When an ordered monolayer of the phosphonic acid C11H23O3P (R-PO(OH)2 → RPO3H* + ½ H2, R = undec-10-enyl) on (111) face of bare nickel (Γ = 4.81 molecules nm⁻², 1/cell) is calculated with r2SCAN+rVV10 on rev-vdW-DF2 geometries (remark: not checked against measurements; uncertain by about 0.2 μB), the change in the ferromagnetic slab's spin moment on coating is 0.1 μB per molecule.
When an ordered monolayer of the thiol C18H38S (R-SH → RS* + ½ H2, R = octadecyl) on (0001) face of bare cobalt (Γ = 5.44 molecules nm⁻², 2/cell) is calculated with BEEF-vdW on rev-vdW-DF2 geometries (remark: not checked against measurements; uncertain by about 0.2 μB), the change in the ferromagnetic slab's spin moment on coating is -0.4 μB per molecule.